Simulation summary

According to RPBE on r²SCAN+rVV10 geometries, a shorted capacitor of polar (Pca21) Hf0.5Zr0.5O2 (111) between Ru(0001) electrodes (6 cation planes thick, ordered alloy, hcp Ru strained to fit the film, abrupt single-domain model, polarization counted from cubic fluorite, with 1/2 O removed and 1/2 N added for each outermost cation at its top interface, polarized toward the top interface) (remark: not checked against measurements; includes any change in the interface's reconstruction) has an energy change from the stoichiometric interface (relative to O2 and N2 at 0 K, uncorrected) of 2.00 eV per O replaced.